DFT results

Compound & Case & Functional & Remark & Result \\
\hline
amorphous In-Zn oxide (In:Zn = 1:1) & Zn atom (bonded to 4 O; 2.54 Å from the defect) at an O vacancy with one H 2.0 Å away (charge -1; as H on metal; the missing O was bonded to 1 In and 3 Zn; the metals nearest to the vacant site are In at 1.6 Å, Zn at 1.9 Å, Zn at 2.1 Å, Zn at 2.6 Å and Zn at 3.3 Å) & r²SCAN & such values missed their lab check; a learned potential made the glass; it may ionize in a larger cell; metals trap two of the electrons, and in HSE06 such forms are almost never as stable as charge +1 & C_Q(⁶⁷Zn) 22.2 MHz; quadrupolar asymmetry parameter ηQ 0.15 \\
In-Ga-Zn oxide (amorphous, 1:4:1 metal atomic ratio) & Zn atom (bonded to 4 O at 1.91 to 2.11 Å), quenched, defect-free, sample ID 8 & LAK on r2SCAN geometries & such values missed their lab check; a learned potential made the glass & C_Q(⁶⁷Zn) -24.2 MHz \\
amorphous gallium zinc oxide with an atomic Ga:Zn ratio of 1:2 & Zn atom (bonded to 3 O and 1 H; to 3 O without the defect; 1.79 Å from the defect) at interstitial H (charge -1; as H on metal; nearest metals Zn at 1.7 Å, Zn at 1.8 Å, Zn at 1.9 Å, Zn at 2.6 Å and Zn at 3.3 Å) & LAK on r2SCAN geometries & such values missed their lab check; a learned potential made the glass; usually not the lowest form at this charge & C_Q(⁶⁷Zn) 22.2 MHz \\
In-Ga-Zn oxide (amorphous, 1:3:6 metal atomic ratio) & Zn atom (with a share of the trapped electrons; neighbours O at 2.01, 2.04 and 2.08 Å; nearest metal Zn at 2.66 Å; 1.73 Å from the defect) at an O vacancy (charge 0; the missing O was bonded to 1 Ga and 3 Zn; nearest metals Zn at 1.7 Å, Zn at 1.7 Å, Zn at 1.9 Å, Ga at 2.1 Å and Ga at 3.3 Å) & LAK on r2SCAN geometries & such values missed their lab check; a learned potential made the glass & C_Q(⁶⁷Zn) 12.6 MHz; quadrupolar asymmetry parameter ηQ 0.36 \\
amorphous In-Zn oxide (In:Zn = 1:3) & Zn atom (bonded to 3 O at 1.86 to 1.98 Å), defect-free, quenched sample 7 & r2SCAN with semicore states & such values missed their lab check; a learned potential made the glass & C_Q(⁶⁷Zn) 46.5 MHz \\
amorphous indium zinc oxide with an atomic In:Zn ratio of 1:2 & Zn atom (bonded to 5 O; 2.45 Å from the defect) at interstitial H (charge -1; as a hydroxyl; nearest metals Zn at 2.4 Å, Zn at 2.5 Å, Zn at 2.5 Å, Zn at 2.5 Å and In at 3.1 Å) & LAK on r2SCAN geometries & such values missed their lab check; a learned potential made the glass; it may ionize in a larger cell; metals trap two of the electrons, and in HSE06 such forms are almost never as stable as charge +1; includes a lasting rearrangement of the glass & C_Q(⁶⁷Zn) 17.9 MHz \\
amorphous gallium zinc oxide with an atomic Ga:Zn ratio of 2:1 & Zn atom (bonded to 4 O at 1.91 to 2.18 Å), quenched, defect-free, sample ID 6 & r2SCAN with semicore states & such values missed their lab check; a learned potential made the glass & C_Q(⁶⁷Zn) 53.5 MHz \\
In-Ga-Zn oxide (amorphous, 1:1:4 metal atomic ratio) & Zn atom (bonded to 4 O; to 5 O without the defect; 2.37 Å from the defect) at an O vacancy with one H 3.8 Å away (charge -1; as H on metal; the missing O was bonded to 1 In, 1 Ga and 2 Zn; the metals nearest to the vacant site are Zn at 1.6 Å, In at 1.6 Å, Zn at 2.1 Å, Zn at 2.4 Å and Ga at 2.9 Å) & r²SCAN & such values missed their lab check; a learned potential made the glass; it may ionize in a larger cell; metals trap two of the electrons, and in HSE06 such forms are almost never as stable as charge +1 & C_Q(⁶⁷Zn) 20.3 MHz; quadrupolar asymmetry parameter ηQ 0.58 \\
amorphous gallium zinc oxide with an atomic Ga:Zn ratio of 5:1 & Zn atom (bonded to 5 O; 3.68 Å from the defect) at interstitial H (charge +1; as a hydroxyl; nearest metals Ga at 2.4 Å, Ga at 2.5 Å, Ga at 2.5 Å, Zn at 3.0 Å and Ga at 3.1 Å) & r²SCAN & such values missed their lab check; a learned potential made the glass & C_Q(⁶⁷Zn) 16.1 MHz; quadrupolar asymmetry parameter ηQ 0.36 \\
In-Ga-Zn oxide (amorphous, 2:1:2 metal atomic ratio) & Zn atom (bonded to 4 O; 3.48 Å from the defect) at an O vacancy (charge +2; the missing O was bonded to 2 In and 1 Zn; nearest metals In at 1.7 Å, In at 2.4 Å, Zn at 2.8 Å, Ga at 3.1 Å and Zn at 3.5 Å) & HSE06 on r2SCAN geometries & such values missed their lab check; a learned potential made the glass & C_Q(⁶⁷Zn) -14.4 MHz \\
low-density amorphous InGaZnO4 (5.24 g/cm³) & Zn atom (bonded to 4 O; 3.28 Å from the defect) at interstitial H (charge +1; as a hydroxyl; nearest metals Ga at 2.4 Å, Ga at 2.6 Å, In at 2.8 Å, In at 3.1 Å and Zn at 3.3 Å) & HSE06 on r2SCAN geometries & such values missed their lab check; a learned potential made the glass; includes a lasting rearrangement of the glass; the sign means little, as η is near 1 & C_Q(⁶⁷Zn) -38.4 MHz \\
amorphous gallium zinc oxide with an atomic Ga:Zn ratio of 1:1 & Zn atom (bonded to 6 O; to 5 O without the defect; 2.46 Å from the defect) at interstitial H (charge -1; as a hydroxyl; nearest metals Zn at 2.2 Å, Zn at 2.5 Å, Ga at 2.7 Å, Ga at 2.8 Å and Ga at 3.0 Å) & LAK on r2SCAN geometries & such values missed their lab check; a learned potential made the glass; metals trap two of the electrons & C_Q(⁶⁷Zn) 23.9 MHz \\
amorphous gallium zinc oxide with an atomic Ga:Zn ratio of 1:5 & Zn atom (bonded to 4 O at 1.92 to 2.12 Å), quenched, defect-free, sample ID 6 & r2SCAN with semicore states & such values missed their lab check; a learned potential made the glass & C_Q(⁶⁷Zn) 26.9 MHz \\
In-Ga-Zn oxide (amorphous, 5:1:6 metal atomic ratio) & Zn atom (bonded to 4 O; to 5 O without the defect; 3.87 Å from the defect) at an O vacancy holding one H (charge +1; as H on metal; the missing O was bonded to 2 In and 2 Zn; nearest metals Zn at 2.0 Å, In at 2.1 Å, In at 2.1 Å, Ga at 3.7 Å and Ga at 3.7 Å) & HSE06 on r2SCAN geometries & such values missed their lab check; a learned potential made the glass; includes a lasting rearrangement of the glass & C_Q(⁶⁷Zn) 26.1 MHz \\
In-Ga-Zn oxide (amorphous, 1:2:1 metal atomic ratio) & Zn atom (bonded to 4 O; 2.57 Å from the defect) at an O vacancy holding two H (charge +2; as one H on metal and a hydroxyl; the missing O was bonded to 2 Ga and 1 Zn; nearest metals Ga at 1.6 Å, Zn at 2.7 Å, Ga at 2.8 Å, Ga at 2.8 Å and Ga at 3.1 Å) & HSE06 on r2SCAN geometries & such values missed their lab check; a learned potential made the glass & C_Q(⁶⁷Zn) -23.1 MHz \\
In-Ga-Zn oxide (amorphous, 4:1:1 metal atomic ratio) & Zn atom (neighbours O at 1.97, 2.09, 2.12 and 2.21 Å; H at 1.64 Å; nearest metal In at 2.79 Å; 1.64 Å from the defect) at interstitial H (charge -1; as H on metal; nearest metals Zn at 1.6 Å, In at 1.9 Å, Ga at 2.8 Å, In at 2.9 Å and Ga at 3.0 Å) & HSE06 on r2SCAN geometries & such values missed their lab check; a learned potential made the glass; usually not the lowest form at this charge; includes a lasting rearrangement of the glass & C_Q(⁶⁷Zn) 29.9 MHz; quadrupolar asymmetry parameter ηQ 0.86 \\